Calculated properties

otherwise H-covered Ge(001)-2×1, reaction NH3(g) → NH2* + H* (dissociative adsorption) at the two atoms of one dimer (bare Ge and bare Ge), 2.56 nm² cell by RPBE//r²SCAN+rVV10 (remark: not checked against measurements) => adsorption energy of the reactant before it reacts (negative values mean binding) -0.64 eV, energy of reaction, from isolated reactants to product -0.47 eV
amorphous-phase InGaZnO4, O atom (bonded to 1 In and 2 Ga; 2.81 Å from the defect) at an O vacancy holding one H (charge -1; as H on metal; the missing O was bonded to 1 In, 1 Ga and 1 Zn; nearest metals In at 1.5 Å, Ga at 1.6 Å, Ga at 2.6 Å, Ga at 3.5 Å and Ga at 3.6 Å) by HSE06 on r²SCAN geometries (remark: such values missed their lab check; a learned potential made the glass; the structure isn't a minimum in HSE06; metals trap two of the electrons, and in HSE06 such forms are almost never as stable as charge +1) => ¹⁷O QCC (C_Q) 3.49 MHz
the gas-phase ligand exchange RhF6 + AlCl3 → RhClF5 + AlCl2F by transition-state theory with Eckart tunneling on PW6B95-D3(BJ)//ωB97X-D3(BJ) (remark: not checked against measurements; in ωB97M-V at 300 °C it's limited by collisions, so only an upper bound; a lower saddle may exist; overstated, as the saddle lies below the reactants; the pair may be trapped as a complex) => log10 k at 100 °C (high-pressure limit, k in cm³ molecule⁻¹ s⁻¹) -9.6, log10 k at 200 °C (high-pressure limit, k in cm³ molecule⁻¹ s⁻¹) -9.6, log10 k at 300 °C (high-pressure limit, k in cm³ molecule⁻¹ s⁻¹) -9.5, log10 k at 400 °C (high-pressure limit, k in cm³ molecule⁻¹ s⁻¹) -9.5
adsorbed CH2CO on the Ni-terminated (100) surface of δ-Ni2Si (axis convention b < a < c) by optB88-vdW//rev-vdW-DF2 (remark: the same calculation in rev-vdW-DF2 missed its lab check on binding energies) => free energy of adsorption with harmonic vibrational contributions at 200 °C and 10 Pa -0.03 eV, free energy of adsorption with harmonic vibrational contributions at 300 °C and 10 Pa 0.23 eV, free energy of adsorption with harmonic vibrational contributions at 400 °C and 10 Pa 0.49 eV
loss of one Cl atom from adsorbed Al(CH3)ClI to the surface, forming Al(CH3)I* and Cl*, on Al-terminated Al3Ta(110) by harmonic transition-state theory on RPBE//rev-vdW-DF2 (remark: no saddle was found on the path) => log10 of the forward rate constant in s⁻¹ at 200 °C 9.9, log10 of the forward rate constant in s⁻¹ at 300 °C 10.6, log10 of the forward rate constant in s⁻¹ at 400 °C 11.1, log10 of the reaction probability per gas-surface collision at 300 °C 0.0
the aqueous cleavage of the Si-Si bond of Si(OH)2-Si on an edge of a ten-atom cage cut from silicon and capped with H, as on a (100) face (a cluster model of silicon) by HF, 3 further explicit waters, etchant at 1 mol/L, associative path by r²SCAN-D4/SMD//B3LYP-D4 (remark: this method missed its lab check; the vibrations don't confirm a saddle) => Gibbs free energy barrier at 25 °C (largest rise from the reactants or any preceding minimum) 54.6 kJ mol⁻¹, base-10 logarithm of the per-bond Eyring rate in s⁻¹ at 25 °C and an etchant concentration of 1 mol L⁻¹ 3.2
sphalerite-type GaN with Zn and Zr occupying 4.17% and 4.17% of the cation sublattice, respectively, fully relaxed, single Ga44Zn2Zr2N48 SQS by r²SCAN+rVV10 (remark: the same calculation in HSE06 missed its lab check) => calculated band gap E_g (counting any defect levels) 1.65 eV
In-Ga-O in the amorphous phase (In:Ga at. ratio 1:1), O vacancy (charge +1; the missing O was bonded to 3 In and 1 Ga; nearest metals In at 1.9 Å, In at 2.1 Å, Ga at 2.4 Å, In at 2.6 Å and In at 3.8 Å) by HSE06 on r²SCAN geometries (remark: not checked against measurements; a learned potential made the glass; this form is never the stable one in HSE06) => second-moment width √M_2 of the full In, Ga and H ESR hyperfine envelope 340.0 mT, square root of the second central moment of the full EPR spectrum due to In, Ga and H hyperfine interactions without the nucleus contributing most 40.0 mT, spin participation number divided by the number of atoms in the cell (N ≈ 180) 0.038
hexagonal gallium nitride, Mg substituting for Ga adjacent to a N vacancy, charge 0, atom: Ga with 3 N at 1.95 Å, 1.9 Å from the defect by r2SCAN meta-GGA (remark: the vacancy's electrons may be shared out unevenly) => ground-state q_Bader(Ga) 1.16 e, Δq_Bader(Ga) relative to the pristine bulk -0.45 e
vitreous HfSiO4, reaction Si-O + H2O → Si-OH + H-O of one molecule with one Si-O bond, pristine network before the molecule arrives, at one representative 1.62 Å bond from the attacked Si in its SiO4 unit to the leaving O, which bridges 2 Si at 133° by r²SCAN+rVV10 (remark: a learned potential made the glass) => QTAIM charge of the attacked Si center 3.25 e, q_Bader(leaving O) -1.62 e
bare Mo(110), Si atom (bonded to 4 Mo of the surface) of reacted SiCl2 (split into Si (on Mo) and 2 × Cl (on Mo)), coverage 0.89 per nm² by PBEsol ΔSCF on r²SCAN+rVV10 geometries (remark: not checked against measurements; other products may be lower) => ΔE_B(Si 2p3/2) relative to Si bound to 2 Cl in SiCl2(g), with the adsorbate-free work function φ added to the Fermi-referenced E_B -6.08 eV
isolated AlN(11-20) slab of 10 cation planes built from the P6_3mc wurtzite phase, surface loading of 4 H2O for every 27 Å² of each face by PBEsol on r²SCAN+rVV10 geometries (remark: the same calculation in r2SCAN+rVV10 missed its lab check) => specific surface energy (mean of both faces, relative to the crystal and free H2O at 0 K) -2.24 J/m^2, [E(slab + n H2O) − E(bare slab) − n E(H2O)]/n -1.952 eV